compound, symmetry, system, functional, remark, result, experiment
In2GaAlO6, P-6m2, -1% biaxial strain in the (11-20) plane, LDA, -, calculated bandgap energy 1.9 eV, -
manganese sulfate, "Cmcm, no. 63", in the ferromagnetic phase, r²SCAN, -, net spin moment 0.8 μB per atom, -
Li2ScTaCo4, R-3m, -, GGA-PBE, -, crystal density 7.716 g/cm3; average nearest-neighbor distance 2.498 angstrom; cell length a 4.169 angstrom; c-axis length 20.40 angstrom; first-shell ⟨d⟩ at the Co site 2.650 angstrom, -
ZnAgCd2, "Fm-3m, no. 225", -, r²SCAN, -, lowest zone-centre optic mode frequency (negative when imaginary) 93.31 cm^-1, -
HfMoN2, P-6m2, +1% biaxial strain in the (0001) plane, GGA-PBEsol, -, D(E) averaged from about 0.2 eV below to about 0.2 eV above EF 0.623 states/eV per atom; strain energy Es 3.351 meV per atom; average in-plane stress (tensile positive) 5.056 GPa, -
CuZnO2, "P4mm, no. 99", -, LDA, doubtful: it relaxed to a cell whose proportions differ from the given one's by over 8%, ΔHf -1.0 eV atom⁻¹, -
AgZr3, "Pm-3m, no. 221", -1.5% isotropic strain within the (001) plane, EAM (force field), -, strain energy Es 2.478 meV per atom; average in-plane stress (tensile positive) -1.285 GPa, -
WCeSr2S6, "P4/mmm, no. 123", pressurized to 4 GPa, GGA-PBEsol, doubtful, D(E) averaged from about 0.2 eV below to about 0.2 eV above EF 0.425 states/eV per atom; maximum local spin moment 0.000 Bohr magnetons, -
Y4MnCuTi2O12, P-1, -3% biaxial strain in the (001) plane, GGA-PBE, -, cell length a 5.174 angstrom; lattice constant b 5.592 angstrom; c-axis length 7.864 angstrom; crystal density 5.566 g/cm3; average nearest-neighbor distance 2.002 angstrom; minimum distance from Mn to its nearest neighbors 1.899 angstrom, -
ZrHfCl8, "P-1, no. 2", -, PBE+D3(BJ), -, cell length a 6.317 angstrom; lattice constant b 7.397 angstrom; c-axis length 11.97 angstrom; crystal density 3.351 g/cm3; average nearest-neighbor distance 2.386 angstrom; minimum distance from Cl to its nearest neighbors 2.309 angstrom, -
manganese, "Fm-3m, no. 225", -, GGA-PBE, -, D(E) averaged from about 0.2 eV below to about 0.2 eV above EF 1.513 states/eV per atom; average Fermi velocity 3.961 10⁵ m/s; G_Hill 127.2 GPa; Young's modulus (Voigt–Reuss–Hill average) 332.1 GPa; C11 391.0 GPa; C12 230.0 GPa, "Mn (I-43m): shear modulus 79.43 GPa; Mn (α, complex cubic, I-43m): Young's modulus 200 GPa"
Al3GaN4, "Cm, no. 8", at the lattice parameters of InAl3N4, GGA-PBE, -, average nearest-neighbor distance 1.962 angstrom; average Ga-site bond length (4 nearest neighbors) 2.016 angstrom, -